At the DD-RSH-CAM level, Ar_i in alpha-arsenic(III) telluride (remark: this charge state isn't settled) shows a nearest-neighbour Ar–Te distance, charge state +2 of 3.13 angstrom and a nearest-neighbour Ar–Te distance, charge state 0 of 3.09 angstrom.